HSE06 run on Sn₄B₂O₁₁ (P2/c, no. 13) finished: theoretical least direct gap = 3.41 eV, theoretical band gap with spin-orbit coupling = 3.29 eV
HSE06 run on AgY₂RbSe₄ (Cmcm, no. 63) finished: theoretical least direct gap = 2.17 eV, theoretical band gap with spin-orbit coupling = 1.91 eV
HSE06 run on BaCd2WN4 (I-42m) finished: theoretical least direct gap = 2.64 eV
HSE06 run on AlAuTe₂ (I-42d, no. 122) finished: theoretical least direct gap = 1.13 eV, theoretical band gap with spin-orbit coupling = 0.95 eV
HSE06 run on YScO₄ (Cm, no. 8) finished: theoretical least direct gap = 5.60 eV, theoretical band gap with spin-orbit coupling = 5.47 eV
HSE06 run on calcium ferrite-type strontium indate finished: theoretical least direct gap = 3.52 eV [measured: band gap = 3.6 eV (tunnel structure)]
HSE06 run on Ba2AgBiTe (P63/mmc) finished: theoretical least direct gap = 0.65 eV, theoretical band gap with spin-orbit coupling = 0.20 eV
HSE06 run on AlYBr₆ (C2/c, no. 15) finished: theoretical least direct gap = 4.54 eV